DFT (r2SCAN) predicts that paired Ta-on-W and W-on-Ta antisites in cubic TaW (Fd$\bar{3}$m) (charge: 0) has a site-exchange energy for two neighboring atoms of -0.07 eV.
DFT (r2SCAN) predicts that paired Ca-on-Ge and Ge-on-Ca antisites in orthorhombic calcium metagermanate perovskite (charge: 0) has a site-exchange energy for two neighboring atoms of 4.35 eV.
DFT (r2SCAN) predicts that paired Mo-on-S and S-on-Mo antisites in hexagonal Mo$_{15}$S$_{19}$ (P6$_{3}$/m) (charge: 0) (remark: ends as another defect, in which an exchanged atom lies far from the site that it was given) has a site-exchange energy for two neighboring atoms of 3.77 eV.
DFT (r2SCAN) gives paired Cu-on-La and La-on-Cu antisites in monoclinic La$_{2}$Cu$_{2}$O$_{5}$ (C2/c) (charge: 0) (remark: ends as another defect, in which an exchanged atom lies far from the site that it was given) a site-exchange energy for two neighboring atoms of 1.60 eV.
DFT (r2SCAN) predicts that paired Ba-on-Nb and Nb-on-Ba antisites in rhombohedral Ba$_{2}$Nb$_{15}$O$_{32}$ (R$\bar{3}$) (charge: 0) (remark: ends as another defect, in which an exchanged atom lies far from the site that it was given) has a site-exchange energy for two neighboring atoms of 5.55 eV.
DFT (r2SCAN) gives paired As-on-Ir and Ir-on-As antisites in cubic iridium triarsenide (IrAs$_{3}$) (Im$\bar{3}$) (charge: 0) a site-exchange energy for two neighboring atoms of 5.48 eV.
r2SCAN+rVV10 gives Ag and Cd on each other's sites in AgCd2GaTe4 (I-42m) (charge: 0) a site-exchange energy for two neighboring atoms of 0.21 eV.
DFT (r2SCAN) predicts that paired C-on-O and O-on-C antisites in monoclinic silver carbonate (charge: 0) (remark: ends as another defect, in which an exchanged atom lies far from the site that it was given) has a site-exchange energy for two neighboring atoms of 12.00 eV.
DFT (r2SCAN) gives paired Gd-on-Mo and Mo-on-Gd antisites in rhombohedral Gd$_{6}$MoO$_{12}$ (R$\bar{3}$) (charge: 0) a site-exchange energy for two neighboring atoms of 1.47 eV.
DFT (r2SCAN) predicts that Fe and Te on each other's sites in FeTe2 (Pa-3) (charge: 0) (remark: ends as another defect, in which an exchanged atom lies far from the site that it was given) has a site-exchange energy for two neighboring atoms of 3.32 eV.
DFT (r2SCAN) gives Cu and Mg on each other's sites in CuMg3O4 (Cmmm) (charge: 0) a site-exchange energy for two neighboring atoms of -0.45 eV.
DFT (r2SCAN) predicts that paired Mn-on-Ti and Ti-on-Mn antisites in cubic Ti$_{4}$Mn$_{2}$N (Fd$\bar{3}$m) (charge: 0) has a site-exchange energy for two neighboring atoms of 0.77 eV.
DFT (r2SCAN) gives paired Ge-on-Si and Si-on-Ge antisites in tetragonal Ge$_{3}$Si (P$\bar{4}$m2) (charge: 0) a site-exchange energy for two neighboring atoms of -0.02 eV.
DFT (r2SCAN) predicts that paired Mo-on-Zn and Zn-on-Mo antisites in wurtzite-derived Zn$_{3}$MoN$_{4}$ (charge: 0) has a site-exchange energy for two neighboring atoms of 4.08 eV.
r2SCAN+rVV10 gives paired Ge-on-Te and Te-on-Ge antisites in monoclinic Ge$_{2}$TeSe (Pm) (charge: 0) (remark: ends as another defect, in which an exchanged atom lies far from the site that it was given) a site-exchange energy for two neighboring atoms of 0.94 eV.
DFT (r2SCAN) predicts that paired B-on-Mo and Mo-on-B antisites in beta-molybdenum monoboride (charge: 0) (remark: ends as another defect, in which an exchanged atom lies far from the site that it was given) has a site-exchange energy for two neighboring atoms of 5.63 eV.